Within DFT (r2SCAN), scandium tantalum carbide (Sc₂TaC₂) (space group P3̄m1, no. 164) is found to have a calculated band gap of 0.0 eV.